Simulation summary

1. tetragonal BaTiO3(001) thin film (space group P4mm) with platinum (001) top and bottom electrodes shorted together, 17-cation-plane film, BaO-ended, fcc Pt epitaxially strained to the film, abrupt interfaces, one polar domain, outermost cation layer at the top interface 100 % Sr, positive bound charge at the top interface, planes numbered from the negatively charged bottom interface: r2SCAN+rVV10 (remark: not checked against measurements) layer-averaged cation Bader charge (cation layer 13) 1.56 e, layer-averaged cation Bader charge (cation layer 14) 2.29 e, layer-averaged cation Bader charge (cation layer 15) 1.56 e, layer-averaged cation Bader charge (cation layer 16) 2.26 e, layer-averaged cation Bader charge (cation layer 17) 1.58 e